Calculated properties

Ba3Mn4Pb2Bi2 in I4/mmm, #139 | r2SCAN | computed band gap: 0.00 eV
BaC4O4 in I4/mcm, #140 | r2SCAN | computed band gap: 3.04 eV
CsCoFeO4 in I-4 | r2SCAN+U | computed band gap: 1.81 eV
CdGeP2 in P-4m2 | r2SCAN | computed band gap: 0.00 eV [measured: CdGeP2 (I-42d): band gap = 1.8 eV]